Computed values

Q: What does r2SCAN-D4//ωB97X-D3(BJ) give for gaseous NiCpF (name: (cyclopentadienyl)fluoronickel) (remark: not checked against measurements)?
A: The IE_v is 8.66 eV, the adiabatic ionization potential is 8.36 eV, the EA_vert is 0.90 eV and the VDE (anion) is 1.70 eV.

Q: What does ωB97M-V//ωB97X-D3(BJ) give for gaseous InCl2(StBu) (name: (tert-butanethiolato)dichloroindium) (remark: not checked against measurements)?
A: The IE_v is 9.41 eV, the adiabatic ionization potential is 8.93 eV, the EA_vert is 0.54 eV, the adiabatic electron affinity is 1.94 eV and the VDE (anion) is 3.07 eV.

Q: What does PBE0-D3(BJ)//ωB97X-D3(BJ) give for gaseous TaF4(NHMe) (name: tetrafluoro(methylamido)tantalum) (remark: not checked against measurements)?
A: The IE_v is 10.26 eV, the adiabatic ionization potential is 9.18 eV, the EA_vert is 0.39 eV, the adiabatic electron affinity is 0.69 eV and the VDE (anion) is 1.40 eV.

Q: What does CCSD(T)//ωB97X-D3(BJ) give for gaseous TeHCl (name: chlorohydridotellurium) (remark: not checked against measurements)?
A: The IE_v is 8.94 eV, the adiabatic ionization potential is 8.92 eV, the EA_vert is 0.61 eV and the VDE (anion) is 2.56 eV.

Q: What does CCSD(T)//ωB97X-D3(BJ) give for gaseous Ca(O2CH) (name: (formato)calcium) (remark: not checked against measurements)?
A: The IE_v is 5.60 eV, the adiabatic ionization potential is 5.47 eV, the EA_vert is 0.85 eV, the adiabatic electron affinity is 0.90 eV and the VDE (anion) is 0.96 eV.

Task: estimate the ωB97M-V//ωB97X-D3(BJ) result for gaseous Ir(CO)(CNMe) (name: carbonyl(methyl isocyanide)iridium) (remark: not checked against measurements).
Answer: IE_v 7.32 eV

Q: What does r2SCAN-D4//ωB97X-D3(BJ) give for gaseous Si(SiH3)Cl (name: chloro(silyl)silicon) (remark: this method's mean absolute error is over its lab check's limit)?
A: The IE_v is 8.36 eV.

Task: estimate the B2GP-PLYP-D3(BJ)//ωB97X-D3(BJ) result for gaseous Si(allyl)H3 (name: (allyl)silane) (remark: not checked against measurements).
Answer: IE_v 9.40 eV and adiabatic ionization potential 8.78 eV

Task: estimate the PBE0-D3(BJ)//ωB97X-D3(BJ) result for gaseous NbO2Cl (name: chlorodioxoniobium) (remark: not checked against measurements).
Answer: IE_v 10.95 eV, adiabatic ionization potential 10.57 eV, EA_vert 2.27 eV, adiabatic electron affinity 2.43 eV and VDE (anion) 2.62 eV

Task: estimate the ωB97M-V//ωB97X-D3(BJ) result for gaseous GeClBr3 (name: tribromochlorogermane).
Answer: IE_v 10.96 eV

Q: What does ωB97M-V//ωB97X-D3(BJ) give for gaseous MoCl4Br (name: bromotetrachloromolybdenum) (remark: not checked against measurements; far from the other functionals)?
A: The IE_v is 9.46 eV, the adiabatic electron affinity is 4.42 eV and the VDE (anion) is 4.56 eV.

Task: estimate the CCSD(T)//ωB97X-D3(BJ) result for gaseous GeH2Me2 (name: dimethylgermane) (remark: not checked against measurements).
Answer: IE_v 10.80 eV and adiabatic ionization potential 9.72 eV

Task: estimate the r2SCAN-D4//ωB97X-D3(BJ) result for gaseous SiH3(OEt) (name: ethoxysilane) (remark: not checked against measurements).
Answer: IE_v 10.03 eV and adiabatic ionization potential 9.62 eV

Task: estimate the B2GP-PLYP-D3(BJ)//ωB97X-D3(BJ) result for gaseous AlCl(OiPr) (name: chloro(isopropoxo)aluminium) (remark: not checked against measurements).
Answer: IE_v 8.35 eV, adiabatic ionisation potential (AIP) for forming the rearranged cation 7.10 eV, EA_vert 1.29 eV, adiabatic electron affinity 1.89 eV and VDE (anion) 2.39 eV

Task: estimate the CCSD(T)//ωB97X-D3(BJ) result for gaseous CH2=C=O (name: ketene).
Answer: IE_v 9.76 eV and adiabatic ionization potential 9.56 eV

Q: What does PBE0-D3(BJ)//ωB97X-D3(BJ) give for gaseous CF3NO (name: trifluoronitrosomethane)?
A: The IE_v is 10.85 eV and the adiabatic ionization potential is 9.74 eV.